First-principles data

1. tetragonal MgBe2Si2 (space group I4/mmm): r2SCAN magnetization M 0.00 μB/atom
2. rhombohedral Cs4BrF2 (space group R-3m): r2SCAN+rVV10 cell volume per atom 40.0 Å^3/atom
3. rock salt strontium monoxide (space group Fm-3m): r2SCAN density 5.01 g cm⁻³, energy above the convex hull of competing phases -830 meV atom⁻¹, atomisation energy per atom 5.29 eV per atom [lab value: density 5.05 g/cm³ (cubic), cohesive energy 1002 kJ/mol (heats of formation)]
4. wolframite-type scandium orthotantalate (space group P2/c): r2SCAN+rVV10 ε(0) 21.7